Cl incorporated on the Se sublattice (Cl_Se) (site 3 of 3) in monoclinic ordered SnS1.25Se0.75 [Pm, monoclinic] (1-in-6 replacement) was studied in SevenNet-l3i5+D3(BJ) (machine-learned potential), where its substitution energy equals -1.1 eV.
Within PBE, In incorporated on the Sn sublattice (In_Sn) in orthorhombic HfSn2GeO8 [Immm, orthorhombic] (1-in-4 replacement) is found to have a substitution energy of 2.2 eV.